Computed values

* HfZrO4 (P21), Bi-for-Zr substitution, atomically ordered alloy: HSE06 distance from the Bi atom to its nearest neighbour, O (charge +1) 2.04 Å, displacement of the Bi atom from the lattice site (charge +1) 0.05 Å, distance from the Bi atom to its nearest neighbour, O (charge -1) 2.18 Å, displacement of the Bi atom from the lattice site (charge -1) 0.10 Å
* inverse spinel Zn2SnO4 (P4122), Bi-for-Sn substitution: r2SCAN distance from the Bi atom to its nearest neighbour, O (charge +1) 2.08 Å, displacement of the Bi atom from the lattice site (charge +1) 0.01 Å, distance from the Bi atom to its nearest neighbour, O (charge 0) 2.17 Å, displacement of the Bi atom from the lattice site (charge 0) 0.08 Å, distance from the Bi atom to its nearest neighbour, O (charge -1) 2.24 Å, displacement of the Bi atom from the lattice site (charge -1) 0.14 Å
* beta-Ga2O3, Bi-for-Ga substitution, at the 4i position with 6 O nearest neighbours at 2.00 Å on average: DD-RSH-CAM distance from the Bi atom to its nearest neighbour, O (charge +2) 2.03 Å, displacement of the Bi atom from the lattice site (charge +2) 0.01 Å, distance from the Bi atom to its nearest neighbour, O (charge 0) 2.22 Å, displacement of the Bi atom from the lattice site (charge 0) 0.15 Å